## Ba<sub>2</sub>Mg<sub>17</sub> (space group R-3m, #166), structure optimized with r2SCAN
DFT-HSE06 results
mean Fermi velocity: 5.31 ×10⁵ m/s